NbC [P6₃/mmc], (0001) slab, 11.1 Å slab; revPBE; mean density of states in a window of roughly ±0.2 eV centred on E_F: 0.626 states/eV per atom
ordered Ta₀.₂₅Nb₀.₇₅ [Fm3̄m], (110) slab, 11.6 Å slab; GGA-PBE (remark: doubtful); mean density of states in a window of roughly ±0.2 eV centred on E_F: 1.308 states/eV per atom
CuPtCo [P3m1], (112̄0) slab, 5.3 Å slab; r2SCAN meta-GGA; mean density of states in a window of roughly ±0.2 eV centred on E_F: 0.607 states/eV per atom; spin polarization near the Fermi level: -39.16 %; largest single-site spin moment (m_max): 2.095 Bohr magnetons
InBi [F-43m], (110) surface, 14.2 Å film; optB88-vdW (remark: doubtful); mean density of states in a window of roughly ±0.2 eV centred on E_F: 0.042 states/eV per atom